{"compound": "Al₂SbAs", "space_group": "#115", "system": "Znᵢ center, atomically ordered alloy", "method": "HSE", "shortest Zn–As bond length, q = +2 [Å]": 2.56, "shortest Zn–Al bond length, q = +1 [Å]": 2.74, "shortest Zn–Al bond length, q = 0 [Å]": 2.71}